DFT results

trigonal TiZrTaSe$_6$ (space group P3m1, #156), ε$_{biax}$ = -3% in the (0001) plane | rVV10 | average volume per atom 22.7 Å³ per atom
ZrTa4Mo (space group Amm2), -3% biaxial strain in the (010) plane | r²SCAN | average volume per atom 17.9 Å³ per atom
cubic LuMg$_2$La (space group Fm$\bar{3}$m, #225) | WC | average volume per atom 27.3 Å³ per atom
orthorhombic CaLaY$_2$Te$_4$ (space group Imma, #74), ordered Imma structure with 62% unlike-atom pairs | PET-OMat-S (machine-learned potential) | average volume per atom 31.3 Å³ per atom
Rh5PtNi4 (space group P3m1), -2.4% uniaxial strain along [0001] | SevenNet-0 (machine-learned potential) | average volume per atom 13.2 Å³ per atom
orthorhombic Ni$_2$Rh$_2$Al$_5$Si$_3$ (space group Fmm2, #42) | GGA-PBEsol | average volume per atom 14.8 Å³ per atom
orthorhombic ordered Mg$_{0.25}$Cd$_{0.25}$Zn$_{0.25}$Hg$_{0.25}$Te (space group Pmm2, #25), -1% strain applied along the [010] axis | PET-MAD-S 1.6 (machine-learned potential) | average volume per atom 33.0 Å³ per atom
monoclinic Sn$_6$S$_5$ (space group C2/m, #12), +1.6% strain applied along the [001] axis | r²SCAN | average volume per atom 25.2 Å³ per atom